Calculated properties

Calculations on tetragonal C₂₄H₂₀BCs (I4̄2m, tetragonal) with r2SCAN and r2SCAN+rVV10 yield a refractive indices for light polarised (across c) of 1.645 and a refractive indices for light polarised (along c) of 1.628.
With r²SCAN, we obtain for Li2VO2(PO4) (Pna21) a refractive indices for light polarised (along a) of 1.757, a refractive indices for light polarised (along b) of 1.822 and a refractive indices for light polarised (along c) of 1.833.
With r²SCAN, we obtain for trigonal WMo₂Se₂S₄ (P3m1, trigonal) a refractive indices for light polarised (across c) of 3.782 and a refractive indices for light polarised (along c) of 2.284.
With r²SCAN, we obtain for orthorhombic MgHg₂S₃ (Cmc2₁, orthorhombic) a refractive indices for light polarised (along a) of 2.492, a refractive indices for light polarised (along b) of 2.502 and a refractive indices for light polarised (along c) of 2.521.
With r2SCAN and r2SCAN+rVV10, we obtain for trigonal Mg₅Te₄S (P3m1, trigonal) a refractive indices for light polarised (across c) of 2.183 and a refractive indices for light polarised (along c) of 2.206.
With r²SCAN, we obtain for SnB5O7F3 (Cmc21) a refractive indices for light polarised (along a) of 1.712, a refractive indices for light polarised (along b) of 1.571 and a refractive indices for light polarised (along c) of 1.686.
With r²SCAN, we obtain for hexagonal La₃CuGeSe₇ (P6₃, hexagonal) a refractive indices for light polarised (across c) of 2.838 and a refractive indices for light polarised (along c) of 2.796.
With r2SCAN and r2SCAN+rVV10, we obtain for tetragonal Ag₄TiSe₄ (I4̄2m, tetragonal) a refractive indices for light polarised (across c) of 2.820 and a refractive indices for light polarised (along c) of 2.764.
With r²SCAN, we obtain for rhombohedral InNb₃(PO₄)₆ (R3, rhombohedral) a refractive indices for light polarised (across c) of 1.815 and a refractive indices for light polarised (along c) of 1.782.
Calculations on rhombohedral Bi₃InSe₆ (R3m, rhombohedral) with r²SCAN yield a refractive indices for light polarised (across c) of 3.944 and a refractive indices for light polarised (along c) of 3.247.
Calculations on orthorhombic Y₂WO₆ (P2₁2₁2₁, orthorhombic) with r²SCAN yield a refractive indices for light polarised (along a) of 2.097, a refractive indices for light polarised (along b) of 2.063 and a refractive indices for light polarised (along c) of 2.064.
Calculations on orthorhombic Cu₃VTe₂Se₂ (Cmm2, orthorhombic) with r²SCAN yield a refractive indices for light polarised (along a) of 3.088, a refractive indices for light polarised (along b) of 2.961 and a refractive indices for light polarised (along c) of 2.946.
Calculations on tetragonal Cu₂WS₄ (P4̄2m, tetragonal) with r²SCAN yield a refractive indices for light polarised (across c) of 2.556 and a refractive indices for light polarised (along c) of 2.085.
With r²SCAN, we obtain for orthorhombic HgBeTe₂ (Pmc2₁, orthorhombic) a refractive indices for light polarised (along a) of 2.975, a refractive indices for light polarised (along b) of 3.088 and a refractive indices for light polarised (along c) of 3.067.
Calculations on orthorhombic BeSiAsP (I2₁2₁2₁, orthorhombic) with r²SCAN yield a refractive indices for light polarised (along a) of 3.023, a refractive indices for light polarised (along b) of 3.017 and a refractive indices for light polarised (along c) of 3.038.
Calculations on Ag2HgSiTeS3 (Cm) with r²SCAN yield a refractive indices for light polarised (at θ = 4° from z and φ = 180° from x) of 2.734, a refractive indices for light polarised (along b) of 2.737 and a refractive indices for light polarised (at θ = 86° from z and φ = 0° from x) of 2.918.
Calculations on Ba5Ga6O14 (Cmc21) with r²SCAN yield a refractive indices for light polarised (along a) of 1.860, a refractive indices for light polarised (along b) of 1.842 and a refractive indices for light polarised (along c) of 1.845.
Calculations on Ag3NbSe2S2 (Cmm2) with r²SCAN yield a refractive indices for light polarised (along a) of 2.272, a refractive indices for light polarised (along b) of 2.295 and a refractive indices for light polarised (along c) of 2.269.
With r²SCAN, we obtain for orthorhombic MgZn₂O₃ (Imm2, orthorhombic) a refractive indices for light polarised (along a) of 1.935, a refractive indices for light polarised (along b) of 1.919 and a refractive indices for light polarised (along c) of 1.914.
Calculations on orthorhombic Sr₃SnSe₄ (Pmm2, orthorhombic) with r2SCAN and r2SCAN+rVV10 yield a refractive indices for light polarised (along a) of 2.937, a refractive indices for light polarised (along b) of 2.474 and a refractive indices for light polarised (along c) of 2.790.
Calculations on HP3-SiS₂ with r²SCAN yield a refractive indices for light polarised (across c) of 2.194 and a refractive indices for light polarised (along c) of 2.218.
Calculations on Ba2SnS4 (Ama2) with r²SCAN yield a refractive indices for light polarised (along a) of 2.174, a refractive indices for light polarised (along b) of 2.125 and a refractive indices for light polarised (along c) of 2.211.
With r²SCAN, we obtain for wurtzstannite Cu₂ZnSiSe₄ a refractive indices for light polarised (along a) of 2.775, a refractive indices for light polarised (along b) of 2.840 and a refractive indices for light polarised (along c) of 2.876.
Calculations on orthorhombic SrWO₄ (Cmc2₁, orthorhombic) with r²SCAN yield a refractive indices for light polarised (along a) of 2.238, a refractive indices for light polarised (along b) of 2.056 and a refractive indices for light polarised (along c) of 2.111. Experiment gives SrWO4 (I41/a) a refractive index of 1.8618 (at 589 nm, in the basal plane) and a refractive index of 1.8719 (at 589 nm, along c).
Calculations on monoclinic Hf₃O₃N₂ (Cm, monoclinic) with r²SCAN yield a refractive indices for light polarised (at θ = 55° from z and φ = 0° from x) of 2.200, a refractive indices for light polarised (at θ = 35° from z and φ = 180° from x) of 2.261 and a refractive indices for light polarised (along b) of 2.262.
Calculations on alpha-HC(NH₂)₂SnI₃ (Amm2, orthorhombic) with r²SCAN yield a refractive indices for light polarised (along a) of 2.602, a refractive indices for light polarised (along b) of 2.482 and a refractive indices for light polarised (along c) of 2.529.
Calculations on tetragonal Hf₃SiO₈ (I4̄2m, tetragonal) with r²SCAN yield a refractive indices for light polarised (across c) of 2.107 and a refractive indices for light polarised (along c) of 2.045.
With r²SCAN, we obtain for orthorhombic MgZn₃O₄ (Pmn2₁, orthorhombic) a refractive indices for light polarised (along a) of 1.939, a refractive indices for light polarised (along b) of 1.936 and a refractive indices for light polarised (along c) of 1.955.
With r²SCAN, we obtain for 3R β-CuSCN a refractive indices for light polarised (across c) of 1.943 and a refractive indices for light polarised (along c) of 2.498.
With r²SCAN, we obtain for tetragonal AgBO₂ (I4̄2d, tetragonal) a refractive indices for light polarised (across c) of 2.077 and a refractive indices for light polarised (along c) of 2.075.
Calculations on tetragonal SrCaMo₂O₈ (I4̄m2, tetragonal) with r²SCAN yield a refractive indices for light polarised (across c) of 1.734 and a refractive indices for light polarised (along c) of 1.824.
With r²SCAN, we obtain for tetragonal Be₂SnGeAs₄ (I4̄, tetragonal) a refractive indices for light polarised (across c) of 3.394 and a refractive indices for light polarised (along c) of 3.329.